Calculated properties

crystal & space group & system & functional & direction-independent on-site spring constant k of antimony [eV/Å²] \\
\hline
zinc-blende GaP & F-43m & Sb on Ga's site, charge +2 & HSE06 & 14.4 \\